Q: What does r²SCAN give for Ta diffusion along the (11-22)[1-100] symmetric tilt grain boundary in hcp Ru (remark: this method missed its lab check)?
A: The vacancy-mediated migration barrier of substitutional Ta on Ru sites along [1$\bar{1}$00], as an Ta–vacancy pair is 2.12 eV and the vacancy-mediated migration barrier of substitutional Ta on Ru sites along [11$\bar{2}$$\bar{3}$], as an Ta–vacancy pair is 1.58 eV.